Computed values

## TiAl [P4/mmm], free-standing 0.23 nm thick (111) film, indices of the four-atom cell, 1 atomic layer
PBEsol on rescaled r2SCAN geometries results
largest atomic moment, m$_{max}$: 1.30 μB
lowest site magnetic moment (largest moment taken as positive): 0.02 μB
sum of local magnetic moments per 2-atom cell: 1.32 μB

## ruthenium aluminide [Pm$\bar{3}$m], unsupported (100) film with a thickness of 0.45 nm, made, 3 atomic planes, top and bottom surfaces terminated by aluminum
RPBE on rescaled r2SCAN geometries results
largest atomic moment, m$_{max}$: 0.13 μB
lowest site magnetic moment (largest moment taken as positive): 0.02 μB
sum of local magnetic moments per 3-atom cell: 0.17 μB

## cobalt monosilicide [P2$_{1}$3], isolated [100] wire in vacuum, 0.78 nm in diameter,, 20-atom Co$_{10}$Si$_{10}$ repeat unit
r2SCAN results
remark: magnetic here, unlike the bulk, perhaps spuriously; functionals differ widely on its moments
largest atomic moment, m$_{max}$: 1.23 μB
lowest site magnetic moment (largest moment taken as positive): -0.06 μB
sum of local magnetic moments per 20-atom cell: 6.06 μB

## cobalt [P6$_{3}$/mmc], (0001) cleavage through a layer of substitutional Cu on Co sites, 4.78 Cu atoms/nm² (1 per 4 primitive surface cells), charge-neutral supercell, cleaved between atomic layers 1.98 Å apart
PBEsol results
max. atomic magnetic moment (rigid opening displacement δ = 0.25 Å): 1.70 μB
max. atomic magnetic moment (rigid opening displacement δ = 0.45 Å): 1.73 μB
max. atomic magnetic moment (rigid opening displacement δ = 0.53 Å): 1.73 μB
max. atomic magnetic moment (rigid opening displacement δ = 0.65 Å): 1.74 μB
max. atomic magnetic moment (rigid opening displacement δ = 0.9 Å): 1.76 μB
max. atomic magnetic moment (rigid opening displacement δ = 1.4 Å): 1.76 μB